[r2SCAN+rVV10] Ni2AuCu8 (C2/m), (001) surface, 16.5 Å film: density of states within about 0.2 eV of the Fermi level = 0.449 states/eV per atom
[r2SCAN] ClCsO2Rb (Cm, no. 8), (010) slab, 7.3 Å film (remark: doubtful: the cells may differ in a second way, such as a distortion that only some of them made, so their differences needn't come from the stated change): density of states within about 0.2 eV of the Fermi level = 1.085 states/eV per atom
[r2SCAN] Fe3N2 (Pnma), (001) surface, 22.0 Å film: density of states within about 0.2 eV of the Fermi level = 0.519 states/eV per atom, spin polarisation near the Fermi level = -27.77 %, largest spin moment on one atom = 3.244 μB
[WC] CoPdPt4 (P4/mmm, no. 123): density of states within about 0.2 eV of the Fermi level = 1.462 states/eV per atom, spin polarisation near the Fermi level = -11.47 %, largest spin moment on one atom = 2.010 μB
[r2SCAN] LuIrSn (P-62m), (10-10) surface, 6.4 Å film: density of states within about 0.2 eV of the Fermi level = 0.834 states/eV per atom
[PBEsol] Fe2Al, (0001) film, about 10 Å thick ({111} on the underlying cubic axes): density of states within about 0.2 eV of the Fermi level = 0.557 states/eV per atom, spin polarisation near the Fermi level = -16.79 %, largest spin moment on one atom = 2.372 μB
[rMS-RPBEl] CaMgBi, (100) film, about 9 Å thick (on the ordered crystal's own axes): density of states within about 0.2 eV of the Fermi level = 0.319 states/eV per atom
[r2SCAN+D3(BJ)] Ti3VCN3 (R3m), (11-20) surface, 7.4 Å film: density of states within about 0.2 eV of the Fermi level = 0.492 states/eV per atom
[r2SCAN] Au5Ca4In (P4/mmm, no. 123), (110) slab, 5.0 Å film (remark: doubtful): density of states within about 0.2 eV of the Fermi level = 0.498 states/eV per atom
[LDA] BiScZr2 (Cmcm, no. 63), (110) slab, 8.3 Å film: density of states within about 0.2 eV of the Fermi level = 1.377 states/eV per atom
[r2SCAN] FeTi4Zn (P4/mmm, no. 123), (101) slab, 11.3 Å film: density of states within about 0.2 eV of the Fermi level = 0.792 states/eV per atom
[HSE06] CoIr2Zn (I-4m2, no. 119), (100) slab, 9.2 Å film: density of states within about 0.2 eV of the Fermi level = 0.429 states/eV per atom, spin polarisation near the Fermi level = 15.66 %, largest spin moment on one atom = 2.160 μB
[r2SCAN] RuPt4Pd3 (I4/mmm), (100) surface, 9.7 Å film: density of states within about 0.2 eV of the Fermi level = 1.587 states/eV per atom
[HSE06] Al6MoNb (C2/m, no. 12), (010) slab, 3.9 Å film: density of states within about 0.2 eV of the Fermi level = 0.321 states/eV per atom, spin polarisation near the Fermi level = 1.85 %, largest spin moment on one atom = 0.073 μB
[PBEsol] Co2Pt (C2/m, no. 12), (100) slab, 15.4 Å film: density of states within about 0.2 eV of the Fermi level = 1.160 states/eV per atom, spin polarisation near the Fermi level = -67.43 %, largest spin moment on one atom = 2.004 μB
[r2SCAN] AsNi2Sn (Pmmn, no. 59): density of states within about 0.2 eV of the Fermi level = 0.519 states/eV per atom
[PBEsol] CaIn2Pd, (001)-cut slab, about 8 Å thick, with Al for the outermost In (remark: doubtful): density of states within about 0.2 eV of the Fermi level = 0.512 states/eV per atom
[HSE06] CN2NbTi2 (I4mm, no. 107), (100) slab, 4.6 Å film (remark: doubtful): density of states within about 0.2 eV of the Fermi level = 0.336 states/eV per atom
[PBEsol] AuNi3Sb8 (R-3, no. 148), (0001) slab, 7.3 Å film: density of states within about 0.2 eV of the Fermi level = 0.788 states/eV per atom
[WC] ScIrGa2 (P21/m), (001) surface, 4.8 Å film: density of states within about 0.2 eV of the Fermi level = 0.669 states/eV per atom
[HISS] Nb4MoGe3 (I4/mcm), (101) surface, 9.0 Å film: density of states within about 0.2 eV of the Fermi level = 0.292 states/eV per atom
[LDA] CTe2Y4 (C2/m, no. 12) (remark: doubtful: the average over energy may be far from the value at the Fermi level itself, and can even change the other way): density of states within about 0.2 eV of the Fermi level = 0.688 states/eV per atom
[LDA] Al2CaZn2, (100)-cut slab, about 8 Å thick, with Ga for the outermost Al (remark: doubtful): density of states within about 0.2 eV of the Fermi level = 0.437 states/eV per atom
[PBEsol] CrNSiTi (R3m, no. 160): density of states within about 0.2 eV of the Fermi level = 0.948 states/eV per atom, mean Fermi velocity = 2.209 10⁵ m/s, spin polarisation near the Fermi level = -2.77 %, largest spin moment on one atom = 0.368 μB
[r2SCAN+rVV10] CoPPd (P4/nmm, no. 129), (100) slab, 3.6 Å film (remark: doubtful): density of states within about 0.2 eV of the Fermi level = 0.668 states/eV per atom
[HSE06] tetragonal yttrium disilicide, (110) slab, 11.1 Å film: density of states within about 0.2 eV of the Fermi level = 0.379 states/eV per atom
[r2SCAN+rVV10] FeGa4Rh5 (P4/mmm, no. 123): density of states within about 0.2 eV of the Fermi level = 0.368 states/eV per atom, spin polarisation near the Fermi level = -24.46 %, largest spin moment on one atom = 3.412 μB
[HSE06] LaRuSi2 (P21/m, no. 11), (010) slab, 4.1 Å film (remark: doubtful): density of states within about 0.2 eV of the Fermi level = 0.375 states/eV per atom
[r2SCAN+SOC] Ba2CuZn (R3m): density of states within about 0.2 eV of the Fermi level = 0.867 states/eV per atom, mean Fermi velocity = 3.715 10⁵ m/s
[AM05] BiC2GeHf4 (P-6m2, no. 187), (11-20) slab, 8.3 Å film: density of states within about 0.2 eV of the Fermi level = 0.470 states/eV per atom
[BLYP] niobium hemicarbide (Nb2C) (P-3m1, no. 164), (11-20) slab, 7.8 Å film: density of states within about 0.2 eV of the Fermi level = 0.638 states/eV per atom
[r2SCAN] CN4VZr4 (I4mm, no. 107), (110) slab, 9.0 Å film: density of states within about 0.2 eV of the Fermi level = 0.285 states/eV per atom, spin polarisation near the Fermi level = 31.33 %, largest spin moment on one atom = 1.694 μB